Cr1 Cu4 Se5 [P-3m1]; r2SCAN+rVV10; ΔEf -0.33 eV/atom
B1 Bi1 Cr1 P1 Te6 [R-3]; r2SCAN+rVV10; magnetic moment 0.30 Bohr magnetons per atom